With HSE06 on r²SCAN geometries, we obtain for an In atom (bonded to 5 O; to 6 O without the defect; 2.35 Å from the defect) at an O vacancy (charge +2; the missing O was bonded to 1 In and 2 Ga; nearest metals Ga at 1.6 Å, Ga at 2.1 Å, In at 2.3 Å, In at 3.3 Å and Zn at 3.6 Å) in a-InGaZnO$_{4}$ cooled at a rate of 270 × 10¹² K/s (remark: such values missed their lab check, which had only other elements; a learned potential made the glass; includes a lasting rearrangement of the glass) a quadrupole coupling C_Q of ¹¹⁵In of 168 MHz. With ωB97X-D3(BJ), we obtain for gaseous BH3 (name: borane) a harmonic wavenumber (mode 1 of 6 in ascending order) of 1157 cm-1, a harmonic wavenumber (mode 2 of 6 in ascending order) of 1207 cm-1, a harmonic wavenumber (mode 3 of 6 in ascending order) of 1207 cm-1, a harmonic wavenumber (mode 4 of 6 in ascending order) of 2568 cm-1, a harmonic wavenumber (mode 5 of 6 in ascending order) of 2703 cm-1 and a harmonic wavenumber (mode 6 of 6 in ascending order) of 2703 cm-1. With r²SCAN+rVV10, we obtain for the reaction O-H* + Si2Cl6 → O-SiCl3* + SiHCl3 (first ligand exchange; SiCl3 = trichlorosilyl) on (101) face of α-cristobalite (SiO$_{2}$) bearing 4.9 single silanols (≡Si–OH) per square nanometre (1.63 nm² surface cell) a highest occupied level of the slab (before the step, relative to vacuum) of -8.31 eV, a lowest unoccupied level of the slab (before the step, relative to vacuum) of -1.59 eV, a change in the cell's outward dipole (at the transition state, from the surface before the step) of -0.37 e Å and a Hirshfeld charge of the reacting O atom (at the transition state) of -0.17 e. With r2SCAN, we obtain for an O vacancy (VO) in corundum (Al$_{2}$O$_{3}$) (total magnetic moment 0 μB for q = +2 and 1 μB for q = +1) (remark: such values missed their lab check) a relaxation energy (charge +2, from the geometry of charge +1) of 1.52 eV, a Huang Rhys factor (charge +2, from the geometry of charge +1) of 24, an effective phonon energy (charge +2, along the +2/+1 configuration coordinate) of 54 meV, a relaxation energy (charge +1, from the geometry of charge +2) of 1.54 eV, a Huang Rhys factor (charge +1, from the geometry of charge +2) of 24 and an effective phonon energy (charge +1, along the +2/+1 configuration coordinate) of 55 meV. With r²SCAN+rVV10, we obtain for one H2 molecule in Ta$_{2}$O$_{5}$ glass (most favorable site in one cell, center to nearest glass atom 2.4 Å before insertion, shortest contact after insertion 2.21 Å for H–O, no thermal motion) (remark: a learned potential made the glass) a Bader charge of the molecule of 0.00 e, a bond length in the molecule of 0.743 Å, a largest displacement of an atom of the glass of 0.11 Å and a strain energy of the glass of 0.03 eV. With HSE06 (relaxed in HSE06), we obtain for N on O's site in amorphous In-Zn oxide (In:Zn = 1:1) (at an O site originally bonded to In at 2.08 Å, In at 2.12 Å, In at 2.15 Å) (remark: a learned potential made the glass; not checked against measurements, and a related check on crystals missed; the RPA puts such levels lower in energy; one site in one model; may include the glass's own relaxation; includes a lasting rearrangement of the glass) a transition level below conduction band (+1/-1) of 0.90 eV. Calculations on (Y,Ce):ZrO$_{2}$, tetragonal P42/nmc, 6.25% Y plus 3.12% Ce cation-site substitution with compensating vacancies on 1.56% of O sites (fully relaxed, single Zr$_{29}$Y$_{2}$CeO$_{63}$ SQS) with r²SCAN+rVV10 (remark: not checked against measurements) yield a mean optical permittivity of 5.10. With LDA, we obtain for wurtzite ZnO with 25% Be on the cation sublattice ((0001) film, -1% epitaxial strain, one Zn$_{36}$Be$_{12}$O$_{48}$ SQS supercell) (remark: not checked against measurements) a static permittivity perpendicular to c (at fixed strain) of 8.49 and a static permittivity along c (at fixed strain) of 9.52. With LAK on r²SCAN geometries, we obtain for 4H-SiC (P63mc) doped with 7.6×10²⁰ cm⁻³ Ga (1.56% of the Si sublattice) (neutral impurity under periodic boundary conditions, hexagonal-layer site surrounded by 4 C, site-symmetry group 3m, cell held at the undoped r2SCAN lattice, without spin-orbit coupling) (remark: the same calculation in HSE06 missed its lab check; another form is close in energy, and other methods may prefer it) an optical effective mass along c (undoped host with as many holes in rigid bands) of 1.04 m_e and an optical effective mass perpendicular to c (undoped host with as many holes in rigid bands) of 1.12 m_e. With r²SCAN+rVV10//rev-vdW-DF2, we obtain for the reaction SiH2I2* → SiH2I* + I* on Si-terminated hexagonal MoSi2(10-11) (remark: the same calculation in rev-vdW-DF2 missed its lab check; the surface itself rearranges) an activation barrier from the adsorbed reactant of 0.36 eV and an energy of the transition state relative to the gas-phase reactant of -0.27 eV. Calculations on wurtzite-structure GaN with 12.5% anion-site occupancy by oxygen and 4.17% charge-compensating metal-site vacancies (Ga$_{46}$N$_{42}$O$_{6}$ supercell, zero stress, monodomain) with LDA (remark: not checked against measurements) yield an elastic constant C11 of 326 GPa, an elastic constant C12 of 125 GPa, an elastic constant C13 of 92 GPa, an elastic constant C33 of 367 GPa and an elastic constant C44 of 87 GPa. Calculations on the reaction MoH2(EtCp)2(g) + 28 N2O(g) → Mo(s) + 14 CO2(g) + 10 H2(g) + 28 N2(g) with rev-vdW-DF2 (remark: this method missed its lab check, putting depositions too far uphill) yield an electronic reaction energy of -61.86 eV, a reaction free energy with each gas at 1 bar (200 °C) of -80.09 eV, a reaction free energy with each gas at 1 bar (300 °C) of -83.29 eV and a reaction free energy with each gas at 1 bar (400 °C) of -86.56 eV.